Task: estimate the r²SCAN+rVV10 and r²SCAN result for NbTlOBr$_{4}$ (C2).
Answer: frequency of the strongest IR mode 694 cm⁻¹, IR intensity of the most intense mode 2407 km/mol, total IR intensity 3646 km/mol and maximum polar-mode LO frequency ω$_{LO}$ 785 cm⁻¹

Q: What does r2SCAN give for TaTmO$_{4}$ (P2/c)?
A: The frequency of the strongest IR mode is 661 cm⁻¹, the IR intensity of the most intense mode is 1058 km/mol, the total IR intensity is 5723 km/mol and the maximum polar-mode LO frequency ω$_{LO}$ is 834 cm⁻¹.

Q: What does r²SCAN+U give for Zn2WO4 (C2/c)?
A: The frequency of the strongest IR mode is 607 cm⁻¹, the IR intensity of the most intense mode is 2057 km/mol, the total IR intensity is 6985 km/mol and the maximum polar-mode LO frequency ω$_{LO}$ is 878 cm⁻¹.

Q: What does r²SCAN+U and HSE06 give for Sr2Co(SeO3)2Cl2 (P21/c)?
A: The frequency of the strongest IR mode is 675 cm⁻¹, the IR intensity of the most intense mode is 1264 km/mol, the total IR intensity is 5334 km/mol and the maximum polar-mode LO frequency ω$_{LO}$ is 855 cm⁻¹.